Calculated properties

According to DFT-LDA, Mg5Ir2Pt (I41/amd, no. 141) (compare: mixture) has a volume V calculated within the local density approximation (LDA) of 15.27 Å3/atom and an energy of formation ΔEf (DFT-LDA) of -0.431 eV atom⁻¹.
According to DFT (r2SCAN), EuInN (P4/nmm, no. 129) has a V/N of 19.2 Å3/atom.
At the DFT (r2SCAN) level, LaSnSi (Cmcm, no. 63) shows a net magnetic moment μ of 0.00 μ_B/atom.
At the hybrid DFT (HSE06) level, BiHg3O4I (R3, no. 146) shows a theoretical band gap of 2.45 eV.
According to r²SCAN+rVV10, NaSiO(OH)3 (R3) has a V/N of 10.6 Å3/atom.
According to DFT (r2SCAN), Ti6GeSb (Pm-3) has a calculated density of 5.86 g cm⁻³, an E_hull (compound itself excluded from the hull) of 45 meV per atom, a cohesion energy of 4.74 eV atom⁻¹ and an electronic density of states at the Fermi level N(EF) of 1.14 per eV per atom.
At the r²SCAN+U level, Mn2TiO2F4 (P42nm) shows a ΔEf of -3.03 eV atom⁻¹.
At the DFT (r2SCAN) level, Si4As2S11 (Cm) shows a calculated density of 1.53 g cm⁻³, an E_hull (compound itself excluded from the hull) of 33 meV per atom and a cohesion energy of 3.90 eV atom⁻¹.
At the DFT (r2SCAN) level, NaGe2 (I41/amd, no. 141) shows a net magnetic moment μ of 0.00 μ_B/atom.
At the DFT (r2SCAN) level, wurtz-stannite Cu2FeSiS4 shows a ΔEf of -0.57 eV atom⁻¹.
At the hybrid DFT (HSE06) level, SrPa2O6 (C2/c, no. 15) shows a V/N of 13.4 Å3/atom.
At the DFT (r2SCAN) level, YMnCo (Imma, no. 74) shows a maximum local magnetic moment of 3.35 μ_B, a μ0M of 0.89 T, an abs(P(EF)) of 61 % and an energy change from FM to the most stable non-FM ordering of 57 meV per magnetic atom.
At the r²SCAN with independent particles and HSE06's gap, at long wavelengths level, SrCa2H4Te (P4/mmm, no. 123) (gap: HSE06, wavelength: 589, thickness: 500) shows a long-wavelength refractive index (IPA) of 2.21 and a Δn(ω→0) in the IPA of 0.013.
At the DFT (r2SCAN) level, Mn4Co4SiP3 (Pm) shows a calculated density of 6.96 g cm⁻³, an E_hull (compound itself excluded from the hull) of 4 meV per atom, a cohesion energy of 4.48 eV atom⁻¹ and an electronic density of states at the Fermi level N(EF) of 0.37 per eV per atom.
According to r²SCAN+U, Cu2CrO5 (I41/a, no. 88) has a maximum local magnetic moment of 0.58 μ_B, a μ0M of 0.00 T and an energy change from FM to the most stable non-FM ordering of -18 meV per magnetic atom.
According to r²SCAN+rVV10, Cs2NaYBi2 (P-4m2, no. 115) has a theoretical band gap of 1.41 eV.
According to DFT (r2SCAN), Tl2SnS3 (P-1) has a calculated density of 6.24 g cm⁻³, an E_hull (compound itself excluded from the hull) of 2 meV per atom and a cohesion energy of 3.22 eV atom⁻¹. In the lab, Tl2SnS3 (monoclinic, C2/m) shows a density of 6.3 g/cm³ (calculated from lattice parameters, X-ray density).
At the hybrid DFT (HSE06) level, Li11MoTc9O40 (Amm2, no. 38) shows a theoretical band gap of 3.83 eV.
According to DFT (r2SCAN), half-Heusler MgNiSb has a calculated density of 6.19 g cm⁻³, a cohesion energy of 3.41 eV atom⁻¹ and an electronic density of states at the Fermi level N(EF) of 0.476 per eV per atom.
According to DFT (r2SCAN), CoHfF6 (Fm-3m) has a maximum local magnetic moment of 2.64 μ_B, a μ0M of 0.00 T and an energy change from FM to the most stable non-FM ordering of -2 meV per magnetic atom.
According to DFT (r2SCAN), CsBiW2O8 (P-3, no. 147) has a net magnetic moment μ of 0.00 μ_B/atom.
At the r²SCAN+U level, CuNiCo3O8 (Cm) shows a maximum local magnetic moment of 1.07 μ_B, a μ0M of 0.00 T and an energy change from FM to the most stable non-FM ordering of -14 meV per magnetic atom.
At the DFT (r2SCAN) level, Re2NiRu (Cmcm, no. 63) shows a net magnetic moment μ of 0.00 μ_B/atom.
At the HSEsol level, NiAs-type MgTe (P63/mmc) shows a theoretical band gap of 1.48 eV. In the lab, MgTe (phase not stated) shows a band gap of 3.49 eV.